DFT results

Formula; Symmetry; Method; Computed lowest direct bandgap [eV]
AgCd2GaTe4; I-42m; evGW0@PBEsol; 1.188